DFT results

tetragonal Si4Ti5 [P4_12_12, #92] was studied in r²SCAN, where its bulk modulus equals 151 GPa.
orthorhombic CaCu2O3 [Pmmn, #59] was studied in r²SCAN, where its bulk modulus equals 74 GPa.
hexagonal GaHf6Sb2 [P-62m, #189] was studied in GGA-PBEsol, where its bulk modulus equals 131 GPa.
Within r²SCAN+rVV10, MgAg2Zn [Fm-3m] is found to have a bulk modulus of 93 GPa.
Within r²SCAN, orthorhombic MgPdTe [Pnma, #62] is found to have a bulk modulus of 61 GPa.
Within r²SCAN, YCd2Sn [P4/mmm] is found to have a bulk modulus of 65 GPa.
Within r²SCAN, orthorhombic Pd5Sn3 [Cmmm, #65] is found to have a bulk modulus of 140 GPa.
Mg7RuBe8Si16P32 [P1] was studied in r²SCAN, where its bulk modulus equals 89 GPa.
Within r²SCAN+rVV10, BiHg4Se2Cl5 [P21/c] is found to have a bulk modulus of 26 GPa.
trigonal Li17O36RhTa18 [P-3m1, #164] was studied in r²SCAN, where its bulk modulus equals 174 GPa.
Within r²SCAN, Gd2Co2GaC [Immm] is found to have a bulk modulus of 113 GPa.
Within GGA-PBEsol, orthorhombic copper zinc silicon selenide [Pmn2_1, #31] is found to have a bulk modulus of 73 GPa.